Calculated properties

Cu2AsPO7 (space group Cm, monoclinic) was studied in r²SCAN and HSE06, where its stiffness matrix element C11 equals 97.4 GPa, its stiffness matrix element C12 equals 46.1 GPa, its stiffness matrix element C13 equals 74.1 GPa, its stiffness matrix element C22 equals 251 GPa, its stiffness matrix element C23 equals 128 GPa and its stiffness matrix element C33 equals 215 GPa.